Simulation summary

According to r²SCAN+rVV10, the etch step (*Si)2(*SiF)SiF + CF2(g) → (*Si)(*SiF)SiF-CF2-*Si (CF2 inserting into the Si-Si back bond) on Si(100)-(2×1), with one F on each dimer atom (1.18 nm² cell) has a Δμ_⊥ per cell (initial surface → TS, outward positive) of 0.06 e Å, a Hirshfeld charge of the reacting C in the TS of 0.10 e and a Δμ_z per cell (surface with adsorbed products − initial surface, z pointing out of the surface) of -0.08 e Å. At the r²SCAN+rVV10 level, the etch step (*O)SiF3 + NF3(g) → *ONF2 + SiF4(g) (NF3 breaking the last Si-O back bond; once the site has reacted with 2 HF) on a-SiO2 with 4.1 F atoms/nm² (Si center with bond distances of 1.56, 1.57 and 1.57 Å to F and 1.60 Å to O before reaction, 1.60 Å bond cleaved, 1.45 nm² simulation cell) (remark: one patch of a glass that a learned potential made; one site of one small amorphous model; the surface is metastable, as it has a lower form) shows a change in outward dipole moment per cell after the reaction step and removal of any gaseous product, relative to the surface before the step of -0.27 e Å. According to r²SCAN+rVV10, the reaction O-H* + YCp3 → O-Y(C5H5)2* + CpH (first ligand exchange) on hydroxylated α-Al2O3(0001), with 15.3 bridging OH per nm² (1.37 nm² supercell) has a change in outward dipole moment per cell from the pre-reaction to the post-reaction surface (any gaseous product removed) of -1.10 e Å. According to r²SCAN+rVV10, the etch step *AsH + HF(g) → F (on 1 In) + *AsH-H (HF splitting its H-F bond; once the site has reacted with 1 HF) on clean In0.5Ga0.5As(110) surface (1.46 nm² surface cell) (remark: the alloy is an ordered stand-in) has a Δμ_z per cell (surface with adsorbed products − initial surface, z pointing out of the surface) of -0.06 e Å. According to r²SCAN+rVV10, the reaction AsH2* → AsH* + H* (decomposition of an adsorbed fragment; the group's H moves to a surface P atom that is three or more bonds from its site, and its As atom bonds to a surface P atom that is three or more bonds from its site) at two bonded surface atoms (Ga-AsH2 and P-H) on otherwise adsorbate-free GaP(110) (1.25 nm² supercell) has a dipole change Δp along the outward normal, adsorbed products vs. surface before the step of -0.02 e Å. According to r²SCAN+rVV10, the etch step *Al + *OH + HCl(g) + H2O(g) → *Al-Cl + H2O(g) + H2O(g) (HCl turning OH into H2O, with H2O as the proton's relay) on AlN(10-10) surface with one OH on every surface Al atom and one H on every surface N atom (0.93 nm² surface cell) (remark: the saddle covers only a later part of the step; the surface is metastable, as it has a lower form) has a Δμ_⊥ per cell (initial surface → TS, outward positive) of 0.11 e Å. According to r²SCAN+rVV10, the reaction InMe3 → InMe2* + Me* (dissociative adsorption) on bare HfO2(-111) (monoclinic) (1.31 nm² supercell) (remark: the saddle may be that of another motion) has a Δμ_⊥ per cell (TS minus unreacted surface, positive toward vacuum) of 0.30 e Å. At the r²SCAN+rVV10 level, the etch step (*Ge)(*Si)GeCl2 → the surface without it + GeCl2(g) (GeCl2 leaving; once the site has reacted with 1 HCl) on Si0.5Ge0.5(100)-(2×1), with one Cl on each dimer atom (at the Ge that starts bonded to Cl at 2.17, Cl at 2.18, Si at 2.41 and Ge at 2.45 Å, whose 2.41 Å bond breaks, whose 2.45 Å bond breaks, 1.22 nm² cell) (remark: includes the strain of a crowded layer; one random arrangement of the alloy) shows a change in outward dipole moment per cell after the reaction step and removal of any gaseous product, relative to the surface before the step of 0.08 e Å. According to r²SCAN+rVV10, the etch step (*Ge)(*GeH)2Ge• + SF4(g) → (*Ge)(*GeH)2GeF + SF3(g) (the dangling bond taking F from SF4) on Ge(110), with one H on each top Ge atom (1.36 nm² cell) (remark: a structure isn't fully relaxed) has a change in outward dipole moment per cell after the reaction step and removal of any gaseous product, relative to the surface before the step of -0.14 e Å. At the r²SCAN+rVV10 level, the etch step (*C)2(*CH)CH + H2O(g) → (*C)2(*CH)C(OH) + H2(g) (H2O replacing H) on diamond(100)-(2×1), with one H on each dimer atom (1.01 nm² cell) shows a Δμ_⊥ per cell (initial surface → TS, outward positive) of -0.43 e Å and a change in outward dipole moment per cell after the reaction step and removal of any gaseous product, relative to the surface before the step of -0.05 e Å. According to r²SCAN+rVV10, the etch step (*N)2(*NH)HfF + HCl(g) → (*N)2HfClF···*NH2 (HCl adding across the Hf-N back bond (to *NH); Hf in place of the reacting Si atom; the site also has a dative bond to *NH) on β-Si3N4(0001) with a mixed termination of 6.0 NH2 nm⁻² and 6.0 NH nm⁻² (1.50 nm² surface cell) has a change in outward dipole moment per cell after the reaction step and removal of any gaseous product, relative to the surface before the step of -0.40 e Å. At the r²SCAN+rVV10 level, the etch step (*N)(*O)2SiF + H2O(g) → (*N)(*O)SiF(OH) + *OH (H2O breaking the Si-O back bond) on amorphous Si2N2O with NH2, OH and NH surface densities of 1.7, 3.4 and 3.4 nm⁻², respectively (at the Si initially bonded to F (1.59 Å), O (1.62 Å), O (1.62 Å) and N (1.70 Å), breaking its 1.62 Å bond, 1.18 nm² cell) (remark: its edge-sharing tetrahedra may be unusually reactive; one patch of a glass that a learned potential made; one site of one small amorphous model; the surface is metastable, as it has a lower form) shows a Δμ_z per cell (surface with adsorbed products − initial surface, z pointing out of the surface) of -0.08 e Å.